Computed values

According to r2SCAN meta-GGA, S_i in orthorhombic ZrGe2 (Cmcm) (remark: sensitive to the k-mesh, with the framework broken) has a binding energy of one added S atom of -3.11 eV.
At the r2SCAN meta-GGA level, S_i in cubic Rh17S15 (Pm-3m) shows a binding energy of one added S atom of -0.36 eV, a volume that one added S atom takes up of 13.2 Å³ and a change of the cell's net moment with one S atom added of 0.00 μB.
At the r2SCAN meta-GGA level, S_i in cubic Y4Si3 (I-43d) (remark: with one Si atom pushed out of its site, with the framework broken) shows a binding energy of one added S atom of 0.68 eV.
At the r2SCAN meta-GGA level, S_i in orthorhombic Co2Si (Pnma) shows a binding energy of one added S atom of -3.44 eV, a volume that one added S atom takes up of 20.1 Å³ and a change of the cell's net moment with one S atom added of -0.08 μB.